GGA-PBEsol predicts that Cs$_{2}$PoBr$_{2}$Cl$_{4}$ (space group I4/mmm, No. 139) has an electron band mass of 0.53 m_e.

r²SCAN predicts that stannite Cu2HgGeS4 (space group I-42m) (-0.5% biaxial strain in the (110) plane) has a calculated minimum vertical band gap of 0.312 eV. As measured, unstrained Cu2HgGeS4 (high-temperature orthorhombic, Pmn21) has a band gap of 1.6 eV.